AgSbS<sub>3</sub> (space group C2/m, No. 12); MS2 (remark: doubtful: it includes the strain energy of another functional's geometry); formation energy: -0.01 eV/atom
Si<sub>6</sub>CSnGe<sub>4</sub> (space group Cm, No. 8); SevenNet-0 (machine-learned potential); formation energy: 0.18 eV/atom
Sn<sub>4</sub>S<sub>5</sub>Te<sub>2</sub>Se (space group Cm, No. 8); r2SCAN; formation energy: -0.38 eV/atom
In2Ga4N3As3 (space group Cm); r2SCAN; formation energy: -0.10 eV/atom